Computed values

| Crystal | Space group | Functional | Result |
|---|---|---|---|
| Na2LiRhO4 | P2/m | r²SCAN | average on-site plus induced spin moment μ_s per Rh 2 Bohr magnetons |
| CdMnInCl5 | C2/c | r²SCAN+U+rVV10 | average on-site plus induced spin moment μ_s per Mn 5 Bohr magnetons |
| SmCo2Ge2 | I4/mmm | r²SCAN | average on-site plus induced spin moment μ_s per Co 0.90 Bohr magnetons |
| Tl2CaNiF6 | Fm-3m | r²SCAN+U | average on-site plus induced spin moment μ_s per Ni 2 Bohr magnetons |
| NaCrTiS4 | Cm | r²SCAN | average on-site plus induced spin moment μ_s per Cr 3 Bohr magnetons |
| MnP3O9 (manganese(III) metaphosphate) | P-1 | r²SCAN+U | average on-site plus induced spin moment μ_s per Mn 4 Bohr magnetons |
| C14H14MnN10 | P2_1/c | r²SCAN | average on-site plus induced spin moment μ_s per Mn 4.95 Bohr magnetons |
| Sr2CuFeO6 | Fm-3m | r²SCAN | average on-site plus induced spin moment μ_s per Fe 4.77 Bohr magnetons |
| Rb2FeIF6 | I4/mmm | r²SCAN+U | average on-site plus induced spin moment μ_s per Fe 5 Bohr magnetons |
| TlCr(SO4)2 | P-3 | r²SCAN+U | average on-site plus induced spin moment μ_s per Cr 3 Bohr magnetons |
| Mg6MnN5 | P6_3/mcm | r²SCAN | average on-site plus induced spin moment μ_s per Mn 2 Bohr magnetons |
| V6CoAs | Pm-3 | r²SCAN | average on-site plus induced spin moment μ_s per Co 2.23 Bohr magnetons |
| Fr2AgCoF6 | Immm | r²SCAN+U | average on-site plus induced spin moment μ_s per Co 4 Bohr magnetons |
| Nb4FeC2 | Cmcm | r²SCAN | average on-site plus induced spin moment μ_s per Fe 1.71 Bohr magnetons |
| CoCr2Se4 | C2/m | r²SCAN | average on-site plus induced spin moment μ_s per Co 2.69 Bohr magnetons; average on-site plus induced spin moment μ_s per Cr 2.87 Bohr magnetons |
| V2PdPt9 | P4/mmm | r²SCAN | average on-site plus induced spin moment μ_s per V 0.86 Bohr magnetons |